Calculated properties

| compound | symmetry | functional | D_calc [g/cm³] | E_compound − E_competing phases [meV per atom] | cohesive energy [eV per atom] |
|---|---|---|---|---|---|
| orthorhombic Li4O(O2) | Fddd | r²SCAN | 2.17 | 55 | 3.79 |